| compound | space group | theory | result |
|---|---|---|---|
| monoclinic TlPuBr₅ | C2/c, #15 | r2SCAN+rVV10 | μ_Pu 4.03 Bohr magnetons |
| trigonal NaFeCrF₆ | P321, #150 | r2SCAN+U | μ_Fe 3.50 Bohr magnetons |